| compound | symmetry | case | theory | remark | result |
|---|---|---|---|---|---|
| MgYScHfO₆ | R3, rhombohedral | biaxially strained by -1.2% in the (0001) plane | r2SCAN | - | ε(0) 15.3 |
| LiSi2Sb3 | Imm2 | - | HSE06 | - | lowest zone-center optical phonon frequency (negative if imaginary) 19.55 cm⁻¹ |
| YPtAuAg | I4̄m2, tetragonal | - | r2SCAN+rVV10 | - | volume 18.4 Å³/atom |
| Ca3ZnN2O | P4/mmm | - | PBEsol | doubtful | ε(0) 16.5 |
| Ba₂P | I4₁/amd, tetragonal | using the Sr₂P cell parameters | r2SCAN | - | product of resistivity and electron mean free path along the c direction 70.12 10⁻¹⁶ Ω m² |
| Bi2Ti4O11 | C2/m | -1% uniaxial strain along [010] | r2SCAN | - | lowest zone-center optical phonon frequency (negative if imaginary) -40.57 cm⁻¹ |
| CoNiW₂As₄ | P3̄m1, trigonal | - | HSE06 | - | bulk modulus 191 GPa |
| Mg2Zn3Se4Te | R3m | - | optB88-vdW | - | computed band gap 0.52 eV |